First-principles data

r2SCAN + SOC predicts that Cs4CaSn3Cl12 [Im-3m, No. 229] has a r²SCAN energy gap with spin-orbit interaction of 1.69 eV.

hybrid DFT (HSE06) gives CsCdGaF6 [Imma, No. 74] a calculated energy gap of 6.20 eV.